First-principles data

* ReSe₄W (space group P6̄m2): PBE+D3(BJ) volume 19.6 Å³ per atom
* PdPt₃Si₄ (space group Pm), +1.5% biaxial strain in the (010) plane: PET-OMAD-S (machine-learned potential) volume 14.9 Å³ per atom